{"compound": "single Li atom on freestanding monolayer 1H-WS2 with an O_S substitutional defect in the upper face", "method": "r²SCAN+rVV10", "remark": "not checked against measurements", "through-layer migration barrier for an atom landing on the upper face, relative to its landing site [eV]": 5.40, "activation energy for passing through the sheet from below, starting from the landing site [eV]": 5.01}
{"compound": "Cl atom elimination from WF3Cl3 upon gas-phase electron capture to leave the WF3Cl2⁻ anion", "method": "PBE0-D3(BJ)//ωB97X-D3(BJ)", "remark": "not checked against measurements", "0 K thermochemical limit for the reaction [eV]": -0.19}
{"compound": "CrB-type ZrAl", "space_group": "Cmcm", "system": "r2SCAN structure, axes a < c < b", "method": "PBEsol + Boltzmann transport with a constant mean free path", "remark": "the same calculation in r2SCAN missed its lab check; so anisotropic that a polycrystal's value can lie far from the mean", "single-band carrier concentration at 295 K from the absolute value of the mean R_H [×10²² cm⁻³]": 1.26, "Hall mobility at 295 K normalized to a 1 nm mean free path [cm² V⁻¹ s⁻¹]": 3.79}
{"compound": "Co interstitial within a freestanding 2H-MoTe2 monolayer", "method": "r²SCAN+rVV10", "remark": "not checked against measurements", "binding energy of the free neutral atom to the sheet (positive if bound) [eV]": 3.45}
{"compound": "amorphous SiO2 of ordinary density, built by bond switching", "system": "one N2 molecule", "method": "PBE0-D3(BJ) on r²SCAN+rVV10 geometries", "remark": "the same calculation in r2SCAN+rVV10 missed its lab check on average over such films; the glass is a bond-switching model; in some cells the top is approximate, as no saddle converged", "energy barrier for permeation from the gas phase to the highest saddle point on the most favourable path through the glass, median across 5 simulation cells [eV]": 0.82, "activation energy for diffusion, from the most stable site to the top of the easiest path through the glass (median of 5 cells) [eV]": 1.04}
{"compound": "amorphous phase of In-Ga-Zn-O with 5:1:3 cation stoichiometry", "system": "Zn atom (bonded to 4 O at 1.98 to 2.04 Å), defect-free, quenched sample 3", "method": "HSE06 on r²SCAN geometries", "remark": "such values missed their lab check; a learned potential made the glass", "nuclear quadrupole coupling constant C_Q of ⁶⁷Zn [MHz]": 25.1}
{"compound": "tetragonal P42/nmc HfO2", "system": "clamped to the polar phase's (011) plane at -1% biaxial strain, in its own lowest orientation", "method": "r²SCAN+rVV10", "remark": "the tetragonal cell is distorted, and is tetragonal only on average", "Hf effective coordination number": 6.4, "mean bond length of hafnium atoms [Å]": 2.127, "O effective coordination number": 3.2, "mean bond length of oxygen atoms [Å]": 2.129}
{"compound": "clean C54-TiSi2(001) surface", "system": "reaction [C4H10O3P]H* + Hf(NMe2)4 → [C4H10O3P]Hf(NMe2)3* + HNMe2 (Hf(NMe2)4 = tetrakis(dimethylamido)hafnium) at a full inhibitor layer of butylphosphonic acid (bound by BuPO3H2 → PC4H10O3* + H*; 3.8 per nm²), 1.57 nm² cell, gas at 10 Pa", "method": "transition-state theory on rev-vdW-DF2//r²SCAN+rVV10", "remark": "not checked against measurements; from a constrained structure, not a true saddle; other bonds change too; the slab has a lower form; the top may be a constrained point on the way into the layer; with estimated vibrations", "log10 of the net rate per site in s⁻¹ at 150 °C, for this reaction in the absence of competing ones": -3.2, "log10 of the net rate per site in s⁻¹ at 250 °C, for this reaction in the absence of competing ones": -3.9, "log10 of the net rate per site in s⁻¹ at 350 °C, for this reaction in the absence of competing ones": -4.3}
{"compound": "substitutional Sn on the Ru site in amorphous Ru37Ta37N26", "system": "mean over sites", "method": "r2SCAN meta-GGA", "remark": "a learned potential made the glass", "Sn Bader charge [e]": 0.04, "V_Bader(Sn) [Å3]": 17.8, "magnetic moment of Sn [Bohr magnetons]": 0.0, "minimum interatomic distance to Sn [Å]": 2.63}
{"compound": "gas-phase silylation TS for ZrCl4 + SiH2Cl2 → Zr(SiHCl2)Cl3 + HCl", "system": "singlet path", "method": "ωB97X-D3(BJ)", "imag. freq. (abs. value) [cm⁻¹]": 384, "r(Zr–Cl) for the extra bond linking the two reactants [Å]": 2.75, "order of the additional zirconium-chlorine bond between the two reacting species from Mayer analysis": 0.36, "Hirshfeld partial charge summed over the first reactant's atoms [e]": -0.08}
{"compound": "9R Li", "space_group": "R-3m", "system": "r2SCAN structure", "method": "r2SCAN meta-GGA", "product of bulk resistivity and electron mean free path for current along a, with constant mean free path [×10⁻¹⁶ Ω m²]": 9.86, "ρ₀λ product along c (constant mean free path approximation) [×10⁻¹⁶ Ω m²]": 9.72, "ρλ (constant λ, from direction-averaged σ) [×10⁻¹⁶ Ω m²]": 9.81}
{"compound": "carbon dangling bond (three silicon neighbors) with added fluorine near the interface between SiO2 and the (11-20) face of 4H-SiC", "system": "0.9 Å into the 4H-SiC from interface 1", "method": "r2SCAN meta-GGA", "remark": "one site in one model; the site was built around H, so may be tight; a lower structure may be missing; not checked against measurements", "binding energy (positive if bound) relative to interstitial F 5.7 Å into the 4H-SiC (Fermi level at the VBM of 4H-SiC) [eV]": 3.95, "binding energy (positive if bound) relative to interstitial F 5.7 Å into the 4H-SiC (Fermi level at mid-gap of 4H-SiC) [eV]": 3.72, "binding energy (positive if bound) relative to interstitial F 5.7 Å into the 4H-SiC (Fermi level at the CBM of 4H-SiC) [eV]": 1.31}
{"compound": "neutral Pd atom interacting with a neutral Xe atom in vacuum", "system": "lowest electronic state found", "method": "scalar-relativistic r²SCAN", "ΔE from the lowest to the next-lowest electronic configuration found at R = 0.35 Å [eV]": 0.71, "ΔE from the lowest to the next-lowest electronic configuration found at R = 0.4 Å [eV]": 0.73, "ΔE from the lowest to the next-lowest electronic configuration found at R = 0.5 Å [eV]": 0.31, "ΔE from the lowest to the next-lowest electronic configuration found at R = 0.6 Å [eV]": 0.35, "ΔE from the lowest to the next-lowest electronic configuration found at R = 0.7 Å [eV]": 0.24, "ΔE from the lowest to the next-lowest electronic configuration found at R = 0.8 Å [eV]": 0.09}
{"compound": "bare W(110) versus amorphous Si3N4 with 4.3 NH2 and 4.3 NH per nm²", "system": "initial uptake of HfCl4 after the inhibitor CF3COOH (100 Pa; a layer with a one-molecule gap in each cell wherever it stays), precursor at 10 Pa", "method": "transition-state theory on optB88-vdW//r²SCAN+rVV10 (no better than guessing on published processes)", "remark": "r2SCAN+rVV10 missed its lab check on sticking probabilities; first steps on ideal surfaces, not a film's selectivity; one patch of a glass that a learned potential made; the slab has a lower form; this approach missed its lab check on selectivity; uptake on Si3N4 may be too high; uptake on W(110) is rough", "log10 of the uptake rate ratio of W(110) to Si3N4 at 150 °C": 3.1, "log10 of the uptake rate ratio of W(110) to Si3N4 at 250 °C": 2.8}
{"compound": "2H-WS2", "space_group": "P63/mmc", "system": "B on S's site", "method": "DD-RSH-CAM", "remark": "not converged with the cell's size", "E(0/-) - E_VBM [eV]": 0.22, "E_CBM - E(0/-) [eV]": 1.40}
{"compound": "Ni2Si", "space_group": "Pnma", "system": "(001) surface, outer planes as cut: Si/Ni/Ni/Si at depths of 0.0/0.6/1.3/1.9 Å, axes: 5.0 × 3.7 × 7.0 Å", "method": "RPBE//rev-vdW-DF2", "remark": "not checked against measurements", "E_vac − E_F [eV]": 4.82, "lab value": "Ni2Si (Pnma): work function = 4.94 eV"}
{"compound": "H2F3⁻-mediated Si–N bond breaking in the Si(OH)3-N(SiH3)2 cluster model of silicon nitride in water", "system": "3 further explicit waters, etchant at 1 mol/L, associative path", "method": "r²SCAN-D4/SMD//B3LYP-D4", "remark": "this method missed its lab check; ωB97M-V's Si-N barriers are far below those from measured etch rates", "Δ‡G at 25 °C (greatest increase from the reactants or any preceding local minimum) [kJ mol⁻¹]": 49.5, "per-bond log10 TST rate (rate in s⁻¹) for 1 M etchant at T = 25 °C": 4.1}
{"compound": "cassiterite (O2Sn)", "system": "gallium dopant on a tin site (Ga_Sn), charge -1, no free-carrier scattering, 1e20 defects/cm³", "method": "HSE06 (partly with r²SCAN force constants) + T-matrix and Boltzmann transport", "remark": "the same calculation in r2SCAN missed its lab check on dopants that give free carriers; the defect's scattering is probably a little low", "avg. phonon-defect relaxation rate 1/τ_def (f = 1.5 THz) [ns⁻¹]": 0.42, "avg. phonon-defect relaxation rate 1/τ_def (f = 2 THz) [ns⁻¹]": 1.3, "avg. phonon-defect relaxation rate 1/τ_def (f = 3 THz) [ns⁻¹]": 6.5, "avg. phonon-defect relaxation rate 1/τ_def (f = 4 THz) [ns⁻¹]": 27, "avg. phonon-defect relaxation rate 1/τ_def (f = 6 THz) [ns⁻¹]": 19, "avg. phonon-defect relaxation rate 1/τ_def (f = 8 THz) [ns⁻¹]": 26}
{"compound": "cleavage of hydrogen from surface-bound CH3CH(CH3)N, with CH3C(CH3)N and H both staying adsorbed, on NiSi2(111) terminated by silicon", "method": "RPBE//rev-vdW-DF2", "remark": "not checked against measurements", "ΔE of reaction with adsorbates at infinite separation [eV]": -0.58}
{"compound": "MoO2F/Mo(321)", "method": "optB88-vdW//rev-vdW-DF2", "remark": "the same calculation in rev-vdW-DF2 missed its lab check on binding energies", "Gibbs free energy change on adsorption (harmonic) at 200 °C and 10 Pa [eV]": -4.66, "Gibbs free energy change on adsorption (harmonic) at 300 °C and 10 Pa [eV]": -4.36, "Gibbs free energy change on adsorption (harmonic) at 400 °C and 10 Pa [eV]": -4.07}
{"compound": "m-O2Zr", "system": "lanthanum dopant on a zirconium site (La_Zr), charge 0, spin 1/2, about C1 symmetry, nucleus: O with 1 O at 2.10 Å and 4 Zr at 2.21 to 2.47 Å, 2.1 Å from the atom with the most spin", "method": "DD-PBE0 on HSE06 geometries", "remark": "a lower, rearranged state exists", "Fermi contact hyperfine coupling a_iso of ¹⁷O [MHz]": -68.7, "A_dip(¹⁷O) (A∥ = A_iso + 2A_dip) [MHz]": -72.9, "nuclear quadrupole coupling constant of ¹⁷O [MHz]": -7.14, "Voronoi spin population of the atom [electrons]": 0.452}
{"compound": "an isolated pair of neutral H and W atoms", "system": "lowest electronic state found, relative to the separate atoms", "method": "scalar-relativistic CCSD(T)", "remark": "not checked against measurements", "interaction energy at a separation of 0.3 Å [eV]": 496.2, "interaction energy at a separation of 0.35 Å [eV]": 340.5, "interaction energy at a separation of 0.4 Å [eV]": 241.9}
{"compound": "Al(CH3)2 adsorbed on Al-terminated θ-CuAl2(001) precovered with 2.2 acac per nm²", "system": "1.83 nm² cell, acac: acetylacetonate", "method": "RPBE//rev-vdW-DF2", "remark": "the same calculation in rev-vdW-DF2 missed its lab check on clean surfaces; the surface itself rearranges; the layer has a lower arrangement that the search missed", "reaction energy of formation from solid aluminum, gaseous CH4 and gaseous H2 [eV]": 1.99}
{"compound": "amorphous phase of In-Ga-Zn-O with 2:2:1 cation stoichiometry", "system": "O atom (bonded to 1 In and 2 Ga at 1.84 to 2.09 Å), defect-free, quenched sample 2", "method": "r²SCAN with semicore states", "remark": "such values missed their lab check; a learned potential made the glass", "¹⁷O NMR quadrupolar coupling parameter C_Q [MHz]": 6.12}